First-principles data

compound  symmetry  system  method  remark  result
low-density a-InGaZnO₄ (4.75 g/cm³) with interstitial O  -  at a site where it rests at charge 0 as a peroxide ion, with O bonded to Ga at 1.89 Å, In at 2.15 Å, and O bonded to Zn at 2.05 Å, In at 2.22 Å  HSE06 (relaxed in HSE06)  a learned potential made the glass; not checked against measurements, and a related check on crystals missed; one site in one model; includes a lasting rearrangement of the glass  trap level Et − Ev (0/-2) 1.35 eV
CuAu-I GaAlAs₂  -  point defect Ru_Ga, an ordered alloy  r2SCAN meta-GGA  -  nearest-neighbour Ru–As distance, charge state +1 2.38 angstrom; magnitude of the Ru displacement from its lattice site for defect charge +1 0.04 angstrom; nearest-neighbour Ru–As distance, charge state 0 2.40 angstrom; magnitude of the Ru displacement from its lattice site for defect charge 0 0.03 angstrom; nearest-neighbour Ru–As distance, charge state -1 2.40 angstrom; magnitude of the Ru displacement from its lattice site for defect charge -1 0.01 angstrom
alpha-alumina  R-3c, rhombohedral  point defect Co_Al, neutral, 1e20 defects/cm³, averaged over directions  r2SCAN + T-matrix and Boltzmann transport  this method missed its lab check  lattice thermal conductivity at 300 K with a boundary scattering length of 20 nm 12.6 W m⁻¹ K⁻¹; lattice thermal conductivity at 300 K with a boundary scattering length of 100 nm 21.0 W m⁻¹ K⁻¹; lattice thermal conductivity at 300 K with a boundary scattering length of 1000 nm 31.0 W m⁻¹ K⁻¹
the gas-phase reaction SiMe2 → SiMe + Me  -  -  PBE0-D3(BJ)  -  ΔH_diss(298 K) of the bond 301.6 kJ mol⁻¹; molar reaction entropy Δ_rS_m at 298 K and 1 bar 141 J/(mol K)
adsorbed O atom on Mo(111)  -  -  rev-vdW-DF2  -  shortest O–Mo bond length between adsorbate and surface 2.03 angstrom
short-circuited TiN(111)/Hf₀.₅Zr₀.₅O₂(001)/TiN(111) capacitor with a polar Pca2_1 film and Ti-terminated electrodes  -  8 cation planes thick, ordered alloy, rock-salt TiN strained to fit the film, abrupt single-domain model, polarization counted from cubic fluorite, with 1/2 N added for each outermost cation at its top interface, polarized away from the top interface  r2SCAN+rVV10  not checked against measurements; the film became distorted at an interface; the reference film became distorted at an interface  shift in the top-electrode electron injection barrier, referenced to the stoichiometric interface 0.27 eV
4H-silicon carbide  -  point defect V_C, on the quasi-cubic site of C, net spin 1 μB at charge +1 and 0 μB at charge 0, in a metastable form at charge 0  HSE06 hybrid DFT  from an extrapolated curve; such barriers missed their lab check, and real ones can be far lower  classical electron-capture energy barrier from the crossing of the configuration-coordinate curves, initial charge +1 0.29 eV
bare TiSi₂ (C54) (001)  -  reaction HfCp2Cl2 → Hf(C5H5)2Cl* + Cl* (HfCp2Cl2 = dichlorobis(cyclopentadienyl)hafnium), 1.57 nm² cell  RPBE//r2SCAN+rVV10  r2SCAN+rVV10 missed its lab check on barriers; the adsorbed molecule has a nearly broken bond; the slab has a lower form  ΔE‡ (from the adsorbed state) 0.22 eV
rutile cell of 8 TiO₂ formula units with 1 Ti replaced with Al and 1 H inserted interstitially  -  lowest arrangement found, (101) film clamped to the lattice of RuO2, space group P1, the ideal rutile cell's axes  DFT (PBEsol)  the same calculation in r2SCAN+rVV10 missed its lab check; for one orientation of the dopants; r2SCAN+rVV10 missed a lab check of how strain shifts anatase's soft mode; undoped rutile TiO2 comes out much too soft  wavenumber of the soft transverse optical phonon polarised along a 48 cm-1; b-axis soft-mode frequency 48 cm-1; soft-mode wavenumber along c 98 cm-1; a-axis soft-mode contribution normalized to the a-axis ionic dielectric constant 0.32; fraction of the b-axis ionic permittivity due to the soft mode 0.23; c-axis soft-mode contribution normalized to the c-axis ionic dielectric constant 0.50
Si0.5Ge0.5(100)-(2×1), with one H on each dimer atom, then modified (added HCl: 3.3 per nm²)  -  recoil ejection of GeH2 from the surface, kick along the outward normal to the group GeH2 as a whole, which has 2 Ge-Ge bonds to the surface and whose Ge lies 3.37 Å below the highest atom, 1.22 nm² cell at 0 K, one trajectory after a recoil of 5.147 eV  r2SCAN molecular dynamics  -  displacement of the most displaced slab atom as the departing GeH₂ clears the surface 1.16 angstrom
bixbyite indium oxide  -  N_O-Fᵢ pair, charge -1, spin 1/2, about C1 symmetry, nucleus: In with 1 N at 2.13 Å and 5 O at 2.18 to 2.23 Å, 2.13 Å from the atom with the most spin  HSE06 hybrid DFT  a lower, rearranged state exists; the isotropic part lacks core polarization  A_iso(¹¹⁵In) -203 MHz; ¹¹⁵In dipolar hyperfine coupling T (A∥ = A_iso + 2T) -1.92 MHz
adsorbate-free β-Si₃N₄(0001)  -  C atom (in C2H3O; bonded to O and C, and to N of the surface) of reacted acetic acid (split into C2H3O (on N and Si) and OH (on Si)), coverage 0.67 per nm²  PBEsol ΔSCF on r2SCAN+rVV10 geometries  not checked against measurements; the surface is metastable, as it has a lower form; other products may be lower; less sure, as electrons probably drifted into a level that the hole pulls down  BE(C 1s) − BE(C 1s, C bonded to 2 O and C in AcOH gas) -1.44 eV
cyclo[CCCH(O)CHCH]* + O* → cyclo[CCCCH(O)CH]* + OH* on Ru(10-15)  -  -  harmonic transition-state theory on RPBE//rev-vdW-DF2  -  log10 of the forward rate constant in site⁻¹ s⁻¹ at 200 °C and unit coverages -2.8; log10 of the forward rate constant in site⁻¹ s⁻¹ at 300 °C and unit coverages 0.1; log10 of the forward rate constant in site⁻¹ s⁻¹ at 400 °C and unit coverages 2.1; log10 kb (s⁻¹ per site, unit coverages) at 300 °C 3.2
platinum  Fm-3m, cubic  interstitial N atom at an intrinsic stacking fault (ISF) on (111)  RPBE on r2SCAN geometries  not checked against measurements  segregation energy at the lowest-energy site in the fault (negative = bound) -0.177 eV
monoclinic HfO2  P21/c  Al on Hf's site next to N on O's site, charge -1, spin 1/2, on the O site with 3 Hf at a mean 2.08 Å, about C1 symmetry  PBEsol on HSE06 geometries  this charge is never the stable one  summed spin population Σρ(Al) 0.00 electrons; summed spin population Σρ(Hf) 0.01 electrons; summed spin population Σρ(N) 0.81 electrons; summed spin population Σρ(O) 0.19 electrons
amorphous SiO₂ with 4.1×10¹⁴ OH/cm²  -  reaction O-H* + Ru(EtCp)2 → O-Ru(EtCp)* + EtCpH (Ru(EtCp)2 = bis(ethylcyclopentadienyl)ruthenium) at a full inhibitor layer of acetic acid (bound by AcOH + OH* → C2H3O2* + H2O; 3.4 per nm²), less one molecule per cell,, 1.45 nm² cell  HSE06-D3(BJ)//r2SCAN+rVV10  not checked against measurements; one patch of a glass that a learned potential made; the slab has a lower form  apparent barrier (transition state vs. separated reactants) 1.35 eV; ΔE‡ (from the adsorbed state) 2.20 eV; energy of the adsorbed products relative to the separated reactants 0.68 eV; ΔE, separated reactants → separated products 1.83 eV
two-dimensional SnSe monolayer with the SnS-type lattice  -  at +2% strain along the armchair axis with the other axis held, in a form with the polar displacement turned along the zigzag axis, on the polar form's lattice  r2SCAN+rVV10  not checked against measurements  relative energy E_rel with the polar configuration as reference 113.04 meV per 4-atom cell
cyclo[C(CCH₂)CCHCHCH]* + * → cyclo[C(CCH)CCHCHCH]* + H* on NiSi(111) (Ni/Si-terminated)  -  -  optB88-vdW//rev-vdW-DF2  the same calculation in rev-vdW-DF2 missed its lab check  reaction barrier measured from the adsorbed reactant 1.10 eV
clean (110) surface of RuAl  -  Ru atom (bonded to 10 C) of intact adsorbed RuCp2, coverage 1.00 per nm²  r2SCAN+rVV10  at best metastable, as a reacted form is lower  smallest bond length d(Ru–C) 2.17 angstrom; Ru-C bond length (max) 2.20 angstrom; Δz above the uppermost heavy atom of the adsorbate-free surface 4.5 angstrom
abstraction AlCl₃(g) + SiH₃(g) → AlCl₂(g) + SiH₃Cl(g)  -  -  r2SCAN-D4//ωB97X-D3(BJ)  the same calculation in ωB97M-V missed its lab check on activation energies; the saddle lies below the separated products  activation enthalpy at 298 K relative to the separated reactants on the doublet surface 10.3 kJ mol⁻¹
Cu2O(100) with 5.6 bridging OH per nm² (a model of copper's native oxide)  -  reaction O-H* + HfCpCl3 → O-Hf(C5H5)Cl2* + HCl (HfCpCl3 = trichloro(cyclopentadienyl)hafnium), 1.43 nm² cell  optB88-vdW//r2SCAN+rVV10  r2SCAN+rVV10 missed its lab check on barriers; includes a rearrangement of the surface  ΔE‡ (from the adsorbed state) 0.63 eV
A15 Zr₃Au  -  r2SCAN structure  DFT (PBEsol)  -  ⟨vF⟩ 3.67 ×10⁵ m/s
reaction Mo(HN(CH3)2)N* → MoN* + HN(CH3)2* on Mo/N-terminated β-Mo2N(001)  -  -  rev-vdW-DF2  this method missed its lab check; the program warned about an electronic state  reaction barrier measured from the adsorbed reactant 1.14 eV
antipolar orthorhombic (Pbca) Hf₀.₅Zr₀.₅O₂ doped with 12.5 cat.% Yb, charge-compensated by oxygen vacancies on 3.12% of the O sites  -  stress-free, one quasi-random Hf14Zr14Yb4O62 cell  r2SCAN meta-GGA  not checked against measurements  short lattice constant of the pseudocubic cell 5.066 angstrom; intermediate pseudo-cubic cell parameter 5.130 angstrom; largest of the three pseudocubic cell lengths 5.261 angstrom